DFT results

## NiCuSb2 (P-3m1), -1% isotropic strain within the (11-20) plane
HSEsol results
calculated band gap E_g: 0.00 eV

## B7NAs6 (I-4m2)
DFT (PBEsol) results
heat of formation: 0.06 eV atom⁻¹